amorphous Al2O3 with 7.2 OH per nm², carrying the product of O-H* + RuO4 → O-RuO3(OH)*, H2 adsorbed, 1.11 nm² cell, gas at 10 Pa / transition-state theory on HSE06-D3(BJ)//r2SCAN+rVV10 (remark: not checked against measurements; its electronic state is in doubt; one patch of a glass that a learned potential made; the slab has a lower form) / log10 of the equilibrium fractional coverage by the intact molecule, ignoring reactions (250 °C) -7.4
clean Mo(110), tetrakis(dimethylamido)hafnium adsorbed on a full inhibitor layer of 3-hexyne (bound by hexyne → C6H9* + ½ H2; 3.3 per nm²), less one molecule per cell,, 1.54 nm² cell, gas at 10 Pa / transition-state theory on optB88-vdW//r2SCAN+rVV10 (remark: not checked against measurements; with estimated vibrations) / log10 of the equilibrium fractional coverage by the intact molecule, ignoring reactions (250 °C) -6.1
clean W(110), tetrakis(dimethylamido)hafnium adsorbed on a full inhibitor layer of butanal (bound by butanal → C4H7O* + ½ H2; 4.0 per nm²), less one molecule per cell,, 1.48 nm² cell, gas at 10 Pa / transition-state theory on r2SCAN+rVV10 (remark: not checked against measurements; with estimated vibrations) / log10 of the equilibrium fractional coverage by the intact molecule, ignoring reactions (250 °C) -4.7
bare Cu(111), bis(ethylcyclopentadienyl)ruthenium adsorbed on a full inhibitor layer of methanesulfonic acid (bound by MeSO3H → CH3SO3* + ½ H2; 5.4 per nm²), less one molecule per cell,, 1.48 nm² cell, gas at 10 Pa / transition-state theory on rev-vdW-DF2//r2SCAN+rVV10 (remark: not checked against measurements; the reference layer relaxed to a lower form; with estimated vibrations) / log10 of the equilibrium fractional coverage by the intact molecule, ignoring reactions (250 °C) -8.3
a-HfO$_{2}$ slab with 6.7 surface OH per nm², tetrakis(ethylmethylamido)hafnium adsorbed on a full inhibitor layer of acetic acid (bound by AcOH + OH* → C2H3O2* + H2O; 6.7 per nm²), less one molecule per cell,, 1.19 nm² cell, gas at 10 Pa / transition-state theory on r2SCAN+rVV10 (remark: not checked against measurements; crowded by its periodic images; one patch of a glass that a learned potential made; with estimated vibrations) / log10 of the equilibrium fractional coverage by the intact molecule, ignoring reactions (250 °C) -11.4
a-SiO$_{2}$ slab with 4.1 surface OH per nm², bis(cyclopentadienyl)cobalt adsorbed on a full inhibitor layer of (dimethylamino)trimethylsilane (bound by SiMe3(NMe2) + H* → SiC3H9* + C2H7N; 2.8 per nm²), less one molecule per cell,, 1.45 nm² cell, gas at 10 Pa / transition-state theory on optB88-vdW//r2SCAN+rVV10 (remark: not checked against measurements; one patch of a glass that a learned potential made; the slab has a lower form; with estimated vibrations) / log10 of the equilibrium fractional coverage by the intact molecule, ignoring reactions (250 °C) -4.0
bare Ru(0001), bis(ethylcyclopentadienyl)ruthenium adsorbed on a full inhibitor layer of methanesulfonic acid (bound by MeSO3H → CH3SO3* + ½ H2; 5.7 per nm²), less one molecule per cell,, 1.57 nm² cell, gas at 10 Pa / transition-state theory on optB88-vdW//r2SCAN+rVV10 (remark: not checked against measurements; with estimated vibrations) / log10 of the equilibrium fractional coverage by the intact molecule, ignoring reactions (250 °C) -5.4
a-Si$_{3}$N$_{4}$ with 4.3 NH$_{2}$/nm² and 4.3 NH/nm², HfCl4 adsorbed on a full inhibitor layer of benzoic acid (bound by PhCOOH + NH2* → C7H5O2* + NH3; 4.3 per nm²), less one molecule per cell,, 1.16 nm² cell, gas at 10 Pa / transition-state theory on ωB97M-V//r2SCAN+rVV10 (remark: not checked against measurements; one patch of a glass that a learned potential made; the slab has a lower form; with estimated vibrations) / log10 of the equilibrium fractional coverage by the intact molecule, ignoring reactions (250 °C) -6.4